Simulation summary

At the DFT (PBEsol) level, WC-type tantalum(III) nitride shows a density of electronic states g(E) within roughly 0.2 eV on either side of the Fermi level of 0.035 states/eV per atom, a modulus of rigidity (Hill average) of 256.0 GPa, a Young's modulus (Voigt–Reuss–Hill average) of 622.4 GPa, a C$_{11}$ of 673.5 GPa, a C$_{12}$ of 219.1 GPa and a C$_{13}$ of 161.8 GPa. As measured, TaN (ε, P-62m) has a Young's modulus of 575.65 GPa (293 K).
At the SevenNet-0 (machine-learned potential) level, BaScO2I (Cmcm) shows a ΔH$_{f}$ of -2.8 eV/atom.
At the DFT (PBEsol) level, TaSiC$_{2}$ (No. 156) (ordered, space group P3m1, 12% unlike pairs) shows a density of 7.972 g/cm3, a mean nearest-neighbour (NN) spacing of 1.962 Å, a unit-cell parameter a of 3.209 Å and a unit-cell edge length c of 21.78 Å.
At the DFT (PBEsol) level, MnFeCo$_{3}$Pd$_{3}$ (No. 99) shows a net magnetic moment μ of 1.5 μB per atom.